Within LAK with a full core hole on r²SCAN geometries, an O atom (neighbours Ga at 1.85 Å (which has 4 O), In at 2.10 Å (6 O), In at 2.12 Å (5 O)) in amorphous 2:3:1 indium-gallium-zinc oxide (pristine, quenched model 4, 1 eV broadening, energies calibrated against the measured ZnO peak) (remark: such values missed their lab check; a learned potential made the glass) is found to have an oxygen K-edge XAS onset (0.25 Mb cross-section threshold) of 531.75 eV, a centroid energy of the O K-edge absorption spectrum between 528 and 548 eV of 538.54 eV, an O K-edge XANES peak energy (peak 1 of 4) of 533.1 eV, an O K-edge XAS peak position (peak 2 of 4) of 534.8 eV, an energy position of peak 3 of 4 in the O K-edge absorption spectrum of 537.8 eV and an E_peak (O K-edge XAS, peak 4 of 4) of 544.8 eV.
Within LAK with a full core hole on r²SCAN geometries, an O atom (neighbours Zn at 1.94 Å (which has 4 O), Zn at 2.03 Å (4 O), Zn at 2.11 Å (4 O), In at 2.13 Å (6 O); 3.46 Å from the defect) at an O vacancy (charge +2; the missing O was bonded to 2 In and 2 Zn; nearest metals Zn at 2.1 Å, In at 2.2 Å, In at 2.3 Å, Zn at 2.5 Å and Ga at 2.7 Å) in a-InGaZnO4 model prepared by cooling at 3 K/ps (convolved with a 1 eV broadening function, energies calibrated on the observed peak of ZnO) (remark: such values missed their lab check; a learned potential made the glass; includes a lasting rearrangement of the glass) is found to have an oxygen K-edge XAS onset (0.25 Mb cross-section threshold) of 531.82 eV, a centroid energy of the O K-edge absorption spectrum between 528 and 548 eV of 538.33 eV, an O K-edge XANES peak energy (peak 1 of 3) of 533.7 eV, an O K-edge XAS peak position (peak 2 of 3) of 536.2 eV and an energy position of peak 3 of 3 in the O K-edge absorption spectrum of 543.0 eV.
An O atom (neighbours Ga at 1.88 Å (which has 4 O), In at 2.06 Å (4 O), In at 2.23 Å (6 O); 1.68 Å from the defect) at an O vacancy (charge +2; the missing O was bonded to 1 In, 1 Ga and 1 Zn; nearest metals Ga at 1.9 Å, Zn at 2.0 Å, In at 2.6 Å, Ga at 3.3 Å and Ga at 3.3 Å) in amorphous 2:1:2 indium-gallium-zinc oxide (convolved with a 1 eV broadening function, energies calibrated on the observed peak of ZnO) was studied in r²SCAN with half a core hole (remark: such values missed their lab check; a learned potential made the glass; includes a lasting rearrangement of the glass), where its oxygen K-edge XAS onset (0.25 Mb cross-section threshold) equals 531.39 eV, its centroid energy of the O K-edge absorption spectrum between 528 and 548 eV equals 538.56 eV, its O K-edge XANES peak energy (peak 1 of 2) equals 533.4 eV and its O K-edge XAS peak position (peak 2 of 2) equals 539.4 eV.
Within LAK with a full core hole on r²SCAN geometries, an O atom (neighbours Ga at 1.90 Å (which has 4 O), Zn at 2.07 Å (4 O), Zn at 2.19 Å (4 O), In at 2.28 Å (5 O)) in amorphous 5:1:6 indium-gallium-zinc oxide (pristine, quenched model 5, 1 eV broadening, energies calibrated against the measured ZnO peak) (remark: such values missed their lab check; a learned potential made the glass) is found to have an oxygen K-edge XAS onset (0.25 Mb cross-section threshold) of 531.81 eV, a centroid energy of the O K-edge absorption spectrum between 528 and 548 eV of 538.02 eV, an O K-edge XANES peak energy (peak 1 of 3) of 533.7 eV, an O K-edge XAS peak position (peak 2 of 3) of 536.4 eV and an energy position of peak 3 of 3 in the O K-edge absorption spectrum of 541.9 eV.
Within LAK with a full core hole on r²SCAN geometries, an O atom (of a hydroxyl; neighbours Ga at 1.88 Å (which has 4 O), Zn at 1.96 Å (4 O); H at 0.993 Å; 0.99 Å from the defect) at interstitial H (charge +1; as a hydroxyl; nearest metals Zn at 2.4 Å, Ga at 2.4 Å, Zn at 2.5 Å, Zn at 2.7 Å and Ga at 2.9 Å) in amorphous ternary oxide containing gallium and zinc in a mole ratio of 1 to 2 (convolved with a 1 eV broadening function, energies calibrated on the observed peak of ZnO) (remark: such values missed their lab check; a learned potential made the glass) is found to have an oxygen K-edge XAS onset (0.25 Mb cross-section threshold) of 533.86 eV, a centroid energy of the O K-edge absorption spectrum between 528 and 548 eV of 539.74 eV, an O K-edge XANES peak energy (peak 1 of 2) of 536.0 eV and an O K-edge XAS peak position (peak 2 of 2) of 538.7 eV.
An O atom (neighbours Ga at 1.82 Å (which has 4 O), Zn at 2.06 Å (4 O), Zn at 2.06 Å (4 O), Zn at 2.07 Å (4 O)) in amorphous 1:1:2 indium-gallium-zinc oxide (pristine, quenched model 7, 1 eV broadening, energies calibrated against the measured ZnO peak) was studied in LAK with a full core hole on r²SCAN geometries (remark: such values missed their lab check; a learned potential made the glass), where its oxygen K-edge XAS onset (0.25 Mb cross-section threshold) equals 532.14 eV, its centroid energy of the O K-edge absorption spectrum between 528 and 548 eV equals 538.81 eV, its O K-edge XANES peak energy (peak 1 of 3) equals 534.8 eV, its O K-edge XAS peak position (peak 2 of 3) equals 539.4 eV and its energy position of peak 3 of 3 in the O K-edge absorption spectrum equals 543.9 eV.
Within LAK with a full core hole on r²SCAN geometries, an O atom (neighbours Zn at 1.95 Å (which has 4 O), Zn at 2.02 Å (5 O), Zn at 2.11 Å (5 O), In at 2.19 Å (5 O)) in amorphous 2:1:3 indium-gallium-zinc oxide (pristine, quenched model 2, 1 eV broadening, energies calibrated against the measured ZnO peak) (remark: such values missed their lab check; a learned potential made the glass) is found to have an oxygen K-edge XAS onset (0.25 Mb cross-section threshold) of 531.88 eV, a centroid energy of the O K-edge absorption spectrum between 528 and 548 eV of 538.55 eV, an O K-edge XANES peak energy (peak 1 of 2) of 534.6 eV and an O K-edge XAS peak position (peak 2 of 2) of 546.8 eV.
Within r²SCAN with half a core hole, an O atom (neighbours Zn at 1.89 Å (which has 3 O), Zn at 1.99 Å (4 O), In at 2.16 Å (4 O), In at 2.28 Å (6 O); 2.69 Å from the defect) at an O vacancy (charge 0; the missing O was bonded to 2 In and 2 Zn; nearest metals Zn at 1.6 Å, In at 1.9 Å, In at 2.2 Å, Zn at 2.4 Å and In at 3.5 Å) in amorphous 2:1:1 indium-gallium-zinc oxide (convolved with a 1 eV broadening function, energies calibrated on the observed peak of ZnO) (remark: such values missed their lab check; a learned potential made the glass) is found to have an oxygen K-edge XAS onset (0.25 Mb cross-section threshold) of 531.17 eV, a centroid energy of the O K-edge absorption spectrum between 528 and 548 eV of 538.35 eV, an O K-edge XANES peak energy (peak 1 of 3) of 534.7 eV, an O K-edge XAS peak position (peak 2 of 3) of 538.6 eV and an energy position of peak 3 of 3 in the O K-edge absorption spectrum of 547.1 eV.
Within r²SCAN with a full core hole, an O atom (neighbours Ga at 1.84 Å (which has 4 O), Ga at 1.87 Å (4 O), Ga at 1.88 Å (5 O); 1.93 Å from the defect) at an O vacancy (charge +2; the missing O was bonded to 3 Ga; nearest metals Ga at 2.0 Å, Ga at 2.1 Å, Ga at 2.7 Å, Ga at 2.9 Å and Ga at 3.3 Å) in amorphous Ga-Zn oxide (Ga:Zn = 5:1) (1 eV broadening, energy scale calibrated to ZnO's measured peak) (remark: such values missed their lab check; a learned potential made the glass; includes a lasting rearrangement of the glass) is found to have an oxygen K-edge XAS onset (0.25 Mb cross-section threshold) of 533.25 eV, a centroid energy of the O K-edge absorption spectrum between 528 and 548 eV of 538.89 eV, an O K-edge XANES peak energy (peak 1 of 3) of 535.1 eV, an O K-edge XAS peak position (peak 2 of 3) of 537.8 eV and an energy position of peak 3 of 3 in the O K-edge absorption spectrum of 544.2 eV.
An O atom (neighbours Ga at 1.84 Å (which has 4 O), Ga at 1.96 Å (5 O), In at 2.11 Å (5 O)) in amorphous 1:4:1 indium-gallium-zinc oxide (pristine, quenched model 3, 1 eV broadening, energies calibrated against the measured ZnO peak) was studied in LAK with a full core hole on r²SCAN geometries (remark: such values missed their lab check; a learned potential made the glass), where its oxygen K-edge XAS onset (0.25 Mb cross-section threshold) equals 532.17 eV, its centroid energy of the O K-edge absorption spectrum between 528 and 548 eV equals 538.64 eV, its O K-edge XANES peak energy (peak 1 of 2) equals 533.9 eV and its O K-edge XAS peak position (peak 2 of 2) equals 538.7 eV.
An O atom (of a hydroxyl; neighbours In at 2.16 Å (which has 6 O), In at 2.22 Å (5 O), In at 2.46 Å (6 O); H at 0.970 Å; 0.97 Å from the defect) at interstitial H (charge +1; as a hydroxyl; nearest metals In at 2.5 Å, In at 2.6 Å, In at 2.6 Å, In at 2.8 Å and In at 3.1 Å) in amorphous 10:1:1 indium-gallium-zinc oxide (convolved with a 1 eV broadening function, energies calibrated on the observed peak of ZnO) was studied in r²SCAN with a full core hole (remark: such values missed their lab check; a learned potential made the glass; includes a lasting rearrangement of the glass), where its oxygen K-edge XAS onset (0.25 Mb cross-section threshold) equals 533.16 eV, its centroid energy of the O K-edge absorption spectrum between 528 and 548 eV equals 539.25 eV, its O K-edge XANES peak energy (peak 1 of 3) equals 535.3 eV, its O K-edge XAS peak position (peak 2 of 3) equals 540.0 eV and its energy position of peak 3 of 3 in the O K-edge absorption spectrum equals 541.6 eV.
Within r²SCAN with a full core hole, an O atom (of a hydroxyl; neighbours Ga at 1.97 Å (which has 5 O), Ga at 1.99 Å (5 O), Zn at 2.37 Å (5 O); H at 0.990 Å; 0.99 Å from the defect) at interstitial H (charge +1; as a hydroxyl; nearest metals Ga at 2.3 Å, Ga at 2.5 Å, Ga at 2.5 Å, In at 2.6 Å and Zn at 3.0 Å) in amorphous 2:2:1 indium-gallium-zinc oxide (convolved with a 1 eV broadening function, energies calibrated on the observed peak of ZnO) (remark: such values missed their lab check; a learned potential made the glass) is found to have an oxygen K-edge XAS onset (0.25 Mb cross-section threshold) of 534.23 eV, a centroid energy of the O K-edge absorption spectrum between 528 and 548 eV of 539.88 eV, an O K-edge XANES peak energy (peak 1 of 3) of 536.6 eV, an O K-edge XAS peak position (peak 2 of 3) of 538.1 eV and an energy position of peak 3 of 3 in the O K-edge absorption spectrum of 546.5 eV.
An O atom (neighbours Ga at 1.86 Å (which has 4 O), Ga at 1.87 Å (4 O), Ga at 1.88 Å (4 O)) in amorphous Ga-Zn oxide (Ga:Zn = 2:1) (defect-free, quenched sample 8, 1 eV broadening, energy scale calibrated to ZnO's measured peak) was studied in r²SCAN with half a core hole (remark: such values missed their lab check; a learned potential made the glass), where its oxygen K-edge XAS onset (0.25 Mb cross-section threshold) equals 533.59 eV, its centroid energy of the O K-edge absorption spectrum between 528 and 548 eV equals 539.45 eV and its photon energy at the only peak of the oxygen K-edge X-ray absorption spectrum equals 538.2 eV.
An O atom (neighbours Ga at 1.82 Å (which has 4 O), Ga at 1.84 Å (5 O), In at 2.14 Å (6 O)) in amorphous ternary oxide containing indium and gallium in a mole ratio of 3 to 1 (pristine, quenched model 7, 1 eV broadening, energies calibrated against the measured ZnO peak) was studied in LAK with a full core hole on r²SCAN geometries (remark: such values missed their lab check; a learned potential made the glass), where its oxygen K-edge XAS onset (0.25 Mb cross-section threshold) equals 532.46 eV, its centroid energy of the O K-edge absorption spectrum between 528 and 548 eV equals 538.83 eV, its O K-edge XANES peak energy (peak 1 of 2) equals 535.4 eV and its O K-edge XAS peak position (peak 2 of 2) equals 539.9 eV.
Within LAK with a full core hole on r²SCAN geometries, an O atom (neighbours Zn at 1.97 Å (which has 4 O), Zn at 1.97 Å (4 O), In at 2.20 Å (6 O), In at 2.37 Å (6 O)) in amorphous 1:3:6 indium-gallium-zinc oxide (pristine, quenched model 6, 1 eV broadening, energies calibrated against the measured ZnO peak) (remark: such values missed their lab check; a learned potential made the glass) is found to have an oxygen K-edge XAS onset (0.25 Mb cross-section threshold) of 531.87 eV, a centroid energy of the O K-edge absorption spectrum between 528 and 548 eV of 538.06 eV, an O K-edge XANES peak energy (peak 1 of 2) of 533.5 eV and an O K-edge XAS peak position (peak 2 of 2) of 537.4 eV.
An O atom (neighbours In at 2.01 Å (which has 5 O), In at 2.08 Å (5 O), In at 2.09 Å (5 O); 2.44 Å from the defect) at an O vacancy (charge +2; the missing O was bonded to 3 In; nearest metals In at 2.1 Å, In at 2.2 Å, In at 2.4 Å, In at 2.8 Å and In at 3.3 Å) in In2O3 in the amorphous phase (convolved with a 1 eV broadening function, energies calibrated on the observed peak of ZnO) was studied in r²SCAN with a full core hole (remark: such values missed their lab check; a learned potential made the glass), where its oxygen K-edge XAS onset (0.25 Mb cross-section threshold) equals 531.10 eV, its centroid energy of the O K-edge absorption spectrum between 528 and 548 eV equals 538.22 eV, its O K-edge XANES peak energy (peak 1 of 4) equals 532.4 eV, its O K-edge XAS peak position (peak 2 of 4) equals 536.0 eV, its energy position of peak 3 of 4 in the O K-edge absorption spectrum equals 541.3 eV and its E_peak (O K-edge XAS, peak 4 of 4) equals 545.5 eV.